Calculated properties

PBEsol predicts that HfAuCu4 (F-43m, No. 216) ((001)-plane biaxial strain: +2%, cell clamped out of plane) (remark: without LO-TO splitting) has a top optical phonon of 320 cm⁻¹.
PET-OMat-S (machine-learned potential) predicts that SrMgAsCl (R3m, No. 160) (remark: without LO-TO splitting) has a top optical phonon of 263 cm⁻¹.
HSE06 predicts that TiGe (P213, No. 198) (remark: without LO-TO splitting) has a top optical phonon of 306 cm⁻¹.
r²SCAN+D3(BJ) gives Na3ReO4 (I-42m, No. 121) (remark: without LO-TO splitting) a top optical phonon of 877 cm⁻¹.
r2SCAN gives CuSn4 (Ccce, No. 68) (under uniaxial strain of +2% in the [010] direction) (remark: without LO-TO splitting) a top optical phonon of 151 cm⁻¹.
HSE06 gives Sr2Zn2BiSbF2 (P4mm, No. 99) (fixed Ba2Zn2BiSbF2 cell) (remark: without LO-TO splitting) a top optical phonon of 218 cm⁻¹.
GFN1-xTB (tight binding) gives hcp ruthenium metal (under uniaxial strain of -1% in the [1-100] direction) (remark: without LO-TO splitting) a top optical phonon of 195 cm⁻¹.
HSE06 gives La2AgIn3 (P3m1) (at 1.5 GPa) (remark: without LO-TO splitting) a top optical phonon of 163 cm⁻¹.